Formula, Space group, Case, Functional, Remark, Result, experiment
shandite-type Ni3Tl2S2, -, -, SevenNet-l3i5 (machine-learned potential), -, average volume per atom 18.0 Å3/atom, -
SiGe, Cm, +0.75% shear strain between [001] and [010], HSE06@PBE, -, computed band gap 1.03 eV, "Si0.5Ge0.5 (alloy, amorphous): optical gap = 1.43 eV (film, hydrogenated a-Si,Ge:H, about 50 at.% Ge, magnetron sputtered, Tauc plot)"
Pt3Pd5Ge8, Pm, +0.5% biaxial strain in the (100) plane, DFT-PBE, -, mean density of states in a window of roughly ±0.4 eV centred on E_F 0.314 states/eV per atom; strain-induced change in total energy 0.372 meV per atom; mean biaxial stress (tension positive) 0.805 GPa, -
Ga3P2As, P3m1, -, GW (G0W0 from PBE), -, computed minimum vertical band gap 1.767 eV, -
BiTiO3, R3m, at 2.5 GPa, PET-OMat-S (machine-learned potential), -, average volume per atom 12.6 Å3/atom, -
YSc2InN4, I-4m2, -1% uniaxial strain along [001], MACE-MPA-0 (machine-learned potential), -, average volume per atom 12.6 Å3/atom, -
Cu6GaPb, Pmm2, -1% uniaxial strain along [100], DFT-PBEsol, -, unit cell dimension a 4.170 Å; b lattice parameter 5.634 Å; c-axis lattice parameter 4.621 Å; crystal density 10.07 g/cm3; average nearest-neighbor distance 2.552 Å; minimum first-shell distance around Ga 2.569 Å, -
CdNi2O4, Fd-3m, +1.5% biaxial strain in the (110) plane, SevenNet-0 (machine-learned potential), -, average volume per atom 11.6 Å3/atom, -
Pb2ZrTiO6, P4/mmm, at 5 GPa, r2SCAN+rVV10, -, average electron effective mass 0.78 m_e, -
Pb3HgTaP4, P-43m, at 8 GPa, DFT-PBEsol, -, unit cell dimension a 6.080 Å; crystal density 8.326 g/cm3; average nearest-neighbor distance 2.530 Å, -
MoSiC2, P3m1, P3m1 order with 25% unlike pairs, DFT-r2SCAN, -, computed band gap 0.00 eV, -
Ga3Al2P5, I-4m2, on the lattice of Ga3Al2As5, WC, -, average electron effective mass 0.08 m_e, -
alpha-Ti, P63/mmc, "+2.4% biaxial strain in the (0001) plane, other dimensions held", DFT-PBEsol, -, wavenumber of the lowest-lying optical phonon at the Brillouin zone centre (negative if imaginary) 133.2 cm-1, -
HfMoCN, P3m1, -1.5% biaxial strain in the (0001) plane, DFT-PBE, -, mean density of states in a window of roughly ±0.2 eV centred on E_F 0.324 states/eV per atom; ⟨v_F⟩ 3.979 10⁵ m/s, -
PbZnSeTe, R3m, -, MACE-MPA-0+D3(BJ) (machine-learned potential), without LO-TO splitting, maximum zone-center phonon frequency (no LO-TO splitting) 194 cm-1, -
La2CoTiO6, Fm-3m, -, DFT-PBE, not the ground state, net magnetic moment μ 0.30 μB per atom, -
MoAlN2, P3m1, -, PET-OMAD-S (machine-learned potential), without LO-TO splitting, maximum zone-center phonon frequency (no LO-TO splitting) 768 cm-1, -
CoAg2Cu, R3m, -2% uniaxial strain along [0001], DFT (LDA), -, mean density of states in a window of roughly ±0.2 eV centred on E_F 0.789 states/eV per atom; ⟨v_F⟩ 3.828 10⁵ m/s; spin polarization near E_F -61.82 %; maximum local spin moment 1.530 Bohr magnetons; strain-induced change in total energy 3.679 meV per atom; uniaxial stress (tension positive) -4.441 GPa, -
Na2Li2OS, R-3m, -, MACE-MPA-0 (machine-learned potential), -, ΔE_f -1.15 eV atom⁻¹, -
TaVS5, Pm, -, DFT-PBEsol, -, average volume per atom 20.0 Å3/atom, -
TiMoSe4, P-6m2, on the lattice of WMoSe4, DFT (LDA), -, mean density of states in a window of roughly ±0.2 eV centred on E_F 0.250 states/eV per atom, -
Mn6PtNi5, P2/m, -3.6% biaxial strain in the (010) plane, DFT-PBEsol, -, computed band gap 0.00 eV, -
defect chalcopyrite zinc indium telluride, -, +1% biaxial strain in the (001) plane, DFT (LDA), -, unit cell dimension a 6.100 Å; c-axis lattice parameter 12.05 Å; crystal density 5.967 g/cm3; average nearest-neighbor distance 2.675 Å; minimum first-shell distance around Zn 2.629 Å; longest Zn bond length in the first coordination shell 2.629 Å, "unstrained ZnIn2Te4 (defect chalcopyrite, I-4): a = 6.122, c = 12.24 Å (298 K), density = 5.83 g/cm³"
LiMgNdHg, F-43m, -, DFT-PBEsol, not the ground state, crystal density 6.663 g/cm3; average nearest-neighbor distance 3.122 Å; unit cell dimension a 7.211 Å; avg. NN distance at the Li site (8 neighbors) 3.122 Å, -